formula & space group & case & method & remark & result & lab value \\
\hline
ordered ZnSe$_{0.5}$Te$_{0.5}$(11-20) slab & P3m1 & thickness t = 6.1 Å & DFT (LDA) & - & mean nearest-neighbour distance 2.419 Å; film thickness t from the outermost nuclear positions 4.610 Å; minimum distance between any two atoms 2.348 Å & - \\
SnZn$_{2}$GeO$_{6}$ & R3 & neutral Ge-on-Zn antisite (site 1 of 2), 40-atom cell, μ$_{i}$ = μ$_{i}$(pure element) & DFT (PBE) & - & defect formation energy 1.9 eV & - \\
ordered ZnSe$_{0.25}$S$_{0.75}$ & P-43m & - & PBEsol+D3(BJ) & - & incompressibility 80 GPa & - \\
Hf2Ti2CN3 & R-3m & neutral C vacancy, 32-atom cell & DFT (PBEsol) & - & density of states within about 0.4 eV of the Fermi energy 0.316 states/eV per atom & - \\
La$_{4}$As$_{3}$N & Pm-3m & - & MACE-MPA-0 (machine-learned potential) & doubtful: the cell and its end members may not have kept one structure & excess enthalpy over a mechanical mixture of Fm-3m LaN and Fm-3m LaAs 241.6 meV/atom & - \\
AlRh$_{3}$ & P6$_{3}$/mmc & substitutional Ga impurity at the Al site, 1 out of 6 & DFT (PBEsol) & - & energy of substitution 0.6 eV & - \\
Ga$_{2}$AlTl$_{3}$Se$_{5}$Te & Cm & - & r2SCAN+D3(BJ) & - & average electron effective mass 0.11 m0 & - \\
zinc germanium nitride & R3m & substitutional Ag impurity at the Zn site, 1 out of 7 & DFT (PBEsol) & - & unit-cell parameter a 3.187 Å; lattice parameter c 15.98 Å; average distance from the dopant site to its 4 nearest neighbors 2.158 Å; lattice volume change on a per-atom basis 1.622 % & - \\
Si$_{2}$CGe & P6$_{3}$mc & - & optB88-vdW & - & density of states within about 0.2 eV of the Fermi energy 0.165 states/eV per atom & - \\
tiemannite (mercury selenide) & - & (110) slab, thickness t = 13.0 Å & SCAN & - & electron affinity (EA) 5.1 eV & - \\
AlCl3 & C2/m & sheet, 4 layers & HSE06@PBE & - & electron affinity (EA) 2.0 eV & - \\
Zn$_{2}$SiGeAs$_{4}$ & I-4 & - & DFT (PBE) & - & calculated largest energy gap near the Fermi level 0.405 eV; calculated HOMO-LUMO gap 0.405 eV & - \\
B20 cobalt monosilicide & P2$_{1}$3 & neutral Co-on-Si antisite, periodic cell with 32 atoms & DFT (PBE) & doubtful: the moment doesn't fit the electron count, so bands are partly filled on this k-mesh & total magnetic moment per cell 4.405 μB; maximum local spin moment 1.726 μB & - \\
ordered Sc$_{0.75}$In$_{0.25}$N & Pm-3m & neutral In-on-Sc antisite, 32-atom cell, μ$_{i}$ = μ$_{i}$(pure element) & AM05 & doubtful: it includes the strain energy of another functional's geometry & defect formation energy 4.6 eV & - \\
TaNbAsP & Imm2 & - & PET-OMat-S (machine-learned potential) & - & cell volume per atom 17 Å³/atom & - \\
Ga3Al2Sb5 & I-4m2 & (100) surface, 6.6 Å film & DFT (PBE) & - & surface energy 0.5 J/m² & - \\
AlGa$_{2}$InO$_{6}$ & R3 & neutral Al-on-In antisite, periodic cell with 40 atoms & PBE0@PBE & - & calculated largest energy gap near the Fermi level 4.752 eV; calculated HOMO-LUMO gap 4.752 eV & - \\
CrTiCl$_{6}$ & R3 & two-dimensional crystal, 2 monolayers & rev-vdW-DF2 & - & mean nearest-neighbour distance 2.370 Å; distance between the outermost atomic planes 8.495 Å; mean interlayer distance 5.775 Å & - \\
ordered In$_{0.75}$Ga$_{0.25}$N & P3m1 & neutral vacant N site (site 2 of 4), periodic cell with 32 atoms & DFT (PBEsol) & - & average outward displacement of the defect's nearest neighbors -0.076 Å; greatest distance moved by any host atom 0.088 Å & - \\
beta-germanium nitride(0001) slab & P6$_{3}$/m & thickness t = 4.6 Å & DFT (PBEsol) & - & mean nearest-neighbour distance 1.804 Å; film thickness t from the outermost nuclear positions 3.875 Å; minimum distance between any two atoms 1.750 Å & - \\
CoNi3Si2 & P21/m & (010) surface, 7.3 Å film & DFT (PBEsol) & - & mean nearest-neighbour distance 2.278 Å; film thickness t from the outermost nuclear positions 5.616 Å; minimum distance between any two atoms 2.234 Å & - \\
wurtzite zinc sulfide(11-20) slab & P6$_{3}$mc & thickness t = 3.8 Å & WC & - & ionization potential (IP) 6.4 eV & ZnS (phase not stated): ionisation energy = 7.5 eV \\
TiSi$_{2}$C$_{3}$ & P6$_{3}$mc & - & DFT (PBE) & - & elastic stiffness constant C$_{13}$ 84.36 GPa; elastic stiffness constant C$_{33}$ 406.9 GPa; elastic stiffness constant C$_{44}$ 44.87 GPa; isotropic Poisson ratio (VRH) 0.295 & - \\
MgAgAs-type hafnium nickel tin & - & substitutional In impurity at the Sn site, 1 out of 8 & DFT (PBE) & - & energy of substitution 1.1 eV & - \\
B1 barium telluride & - & - & WC & - & average electron effective mass 0.35 m0 & - \\
Hf$_{2}$Rb$_{2}$O$_{5}$ & P4/mmm & neutral vacant O site (4-fold site), periodic cell with 36 atoms & AM05 & - & calculated largest energy gap near the Fermi level 1.504 eV; calculated HOMO-LUMO gap 0.045 eV & - \\
NiCoFe$_{2}$(110) slab & Pmmm & thickness t = 3.9 Å & DFT (LDA) & - & density of states within about 0.2 eV of the Fermi energy 1.055 states/eV per atom; spin polarisation in the vicinity of the Fermi level -49.81 %; maximum local spin moment 2.589 μB & - \\
orthorhombic germanium monosulfide & Pnma & two-dimensional crystal, 3 monolayers & rev-vdW-DF2 & - & mean nearest-neighbour distance 2.440 Å; distance between the outermost atomic planes 13.12 Å; mean interlayer distance 5.253 Å & - \\
In$_{2}$PBr & Pmn2$_{1}$ & two-dimensional crystal, 2 monolayers & PBE+rVV10L & doubtful: the k-points may have missed a band edge, or a crossing of bands & ionization potential (IP) 5.7 eV & - \\
AlLaSe$_{3}$ & R3c & - & DFT (PBE) & - & m$_{h}$* (harmonic average over directions) 0.927 m0 & - \\
Mo$_{3}$KSe$_{3}$ & P6$_{3}$/m & substitutional Cl impurity at the Se site, 1 out of 12 & optB88-vdW & doubtful: it includes the strain energy of another functional's geometry & energy of substitution 0.3 eV & - \\
C14 Laves phase Fe$_{2}$Ti(10-10) slab & P6$_{3}$/mmc & thickness t = 4.0 Å & EAM (force field) & - & surface energy 2.0 J/m² & - \\